DD-PBE0 on HSE06 geometries run on monoclinic hafnium oxide, niobium-vacancy pair (Nb_Hf–V_O), charge -2, spin 1/2, on the O site with 4 Hf at a mean 2.20 Å, about C1 symmetry, nucleus: O with 3 Hf at 2.03 to 2.15 Å, 3.5 Å from the atom with the most spin finished: isotropic ¹⁷O hyperfine coupling a = -7.87 MHz, axial ¹⁷O hyperfine coupling b (A∥ = a + 2b) = -3.01 MHz, quadrupole coupling eQVzz/h of ¹⁷O = 0.93 MHz, net spin on the atom (in its Voronoi cell) = 0.029 electrons